Computed values

According to r2SCAN+rVV10 shifted to the HSE06 gap, C10H12IN5O3 in P21 has an onset of direct absorption at 1 per μm of 4.33 eV, a calculated onset above band gap of 0.01 eV, an onset of direct absorption at 10 per μm of 4.34 eV, a direct absorption at 589 nm of 0.00 per μm and an efficiency of an ideal solar cell 0.5 μm thick by direct absorption of 0.0 %.
According to r2SCAN+rVV10 shifted to the HSE06 gap, As2SO6 in P21212 has an onset of direct absorption at 1 per μm of 6.07 eV, a calculated onset above band gap of 0.28 eV, an onset of direct absorption at 10 per μm of 6.12 eV, a direct absorption at 589 nm of 0.00 per μm and an efficiency of an ideal solar cell 0.5 μm thick by direct absorption of 0.0 %.
At the r2SCAN+rVV10 shifted to the HSE06 gap level, Tl2BrF3 in C2/m shows an onset of direct absorption at 1 per μm of 2.84 eV, a calculated onset above band gap of 0.16 eV, an onset of direct absorption at 10 per μm of 3.56 eV, a direct absorption at 589 nm of 0.00 per μm and an efficiency of an ideal solar cell 0.5 μm thick by direct absorption of 6.0 %.
According to r2SCAN shifted to the HSE06 gap, K3Y(BO3)2 in Pnnm has an onset of direct absorption at 1 per μm of 6.08 eV, a calculated onset above band gap of 1.21 eV, an onset of direct absorption at 10 per μm of 7.22 eV, a direct absorption at 589 nm of 0.00 per μm and an efficiency of an ideal solar cell 0.5 μm thick by direct absorption of 0.0 %.
According to r2SCAN+rVV10 shifted to the HSE06 gap, Rb2NaRhCl6 in P-3m1 has an onset of direct absorption at 1 per μm of 3.67 eV, a calculated onset above band gap of 0.26 eV, an onset of direct absorption at 10 per μm of 4.83 eV, a direct absorption at 589 nm of 0.00 per μm and an efficiency of an ideal solar cell 0.5 μm thick by direct absorption of 0.7 %.
At the r2SCAN shifted to the HSE06 gap level, avogadrite (KBF4) in Pnma shows an onset of direct absorption at 1 per μm of 11.27 eV, a calculated onset above band gap of 0.64 eV, an onset of direct absorption at 10 per μm of 11.71 eV, a direct absorption at 589 nm of 0.00 per μm and an efficiency of an ideal solar cell 0.5 μm thick by direct absorption of 0.0 %.
At the r2SCAN+rVV10 shifted to the HSE06 gap level, NaPmBr4 in P2/m (remark: 4f levels left out) shows an onset of direct absorption at 1 per μm of 4.59 eV, a calculated onset above band gap of 0.38 eV, an onset of direct absorption at 10 per μm of 5.33 eV, a direct absorption at 589 nm of 0.00 per μm and an efficiency of an ideal solar cell 0.5 μm thick by direct absorption of 0.0 %.
According to r2SCAN+rVV10 shifted to the HSE06 gap, C16H16CoN2O4 in P-1 has an onset of direct absorption at 1 per μm of 2.93 eV, a calculated onset above band gap of 0.02 eV, an onset of direct absorption at 10 per μm of 3.09 eV, a direct absorption at 589 nm of 0.00 per μm and an efficiency of an ideal solar cell 0.5 μm thick by direct absorption of 4.7 %.
At the r2SCAN+U+rVV10 shifted to the HSE06 gap level, RbBiMnI6 in P312 shows an onset of direct absorption at 1 per μm of 3.52 eV, a calculated onset above band gap of 0.08 eV, an onset of direct absorption at 10 per μm of 3.66 eV, a direct absorption at 589 nm of 0.00 per μm and an efficiency of an ideal solar cell 0.5 μm thick by direct absorption of 1.2 %.
According to r2SCAN+rVV10 shifted to the HSE06 gap, C18H10F4 in P-1 has an onset of direct absorption at 1 per μm of 3.94 eV, a calculated onset above band gap of 0.59 eV, an onset of direct absorption at 10 per μm of 3.94 eV, a direct absorption at 589 nm of 0.00 per μm and an efficiency of an ideal solar cell 0.5 μm thick by direct absorption of 0.0 %.
According to r2SCAN shifted to the HSE06 gap, CsNa(NO3)2 in C2/c has an onset of direct absorption at 1 per μm of 5.55 eV, a calculated onset above band gap of 0.17 eV, an onset of direct absorption at 10 per μm of 6.81 eV, a direct absorption at 589 nm of 0.00 per μm and an efficiency of an ideal solar cell 0.5 μm thick by direct absorption of 0.0 %.
At the r2SCAN+rVV10 shifted to the HSE06 gap level, BaSrOSe in Pca21 shows an onset of direct absorption at 1 per μm of 3.46 eV, a calculated onset above band gap of 0.28 eV, an onset of direct absorption at 10 per μm of 4.01 eV, a direct absorption at 589 nm of 0.00 per μm and an efficiency of an ideal solar cell 0.5 μm thick by direct absorption of 1.9 %.